Compound & Case & Functional & Remark & log10 of the net turnover frequency in s⁻¹ at 150 °C, neglecting competing reactions & log10 of the net turnover frequency in s⁻¹ at 250 °C, neglecting competing reactions & log10 of the net turnover frequency in s⁻¹ at 350 °C, neglecting competing reactions \\
\hline
OH-terminated amorphous HfO₂ (6.7 OH nm⁻²) & reaction [C3H7O]* + HfCl4 → Cl* + [C3H7O]HfCl3 at a full inhibitor layer of isopropanol (bound by iPrOH + OH* → C3H7O* + H2O; 5.0 per nm²), 10 Pa gas pressure, 1.19 nm² cell & transition-state theory on HSE06-D3(BJ)//r²SCAN+rVV10 & not checked against measurements; from a constrained structure, not a true saddle; one patch of a glass that a learned potential made; other bonds change too; the top may be a constrained point on the way into the layer; with estimated vibrations & -5.3 & -4.5 & -3.9 \\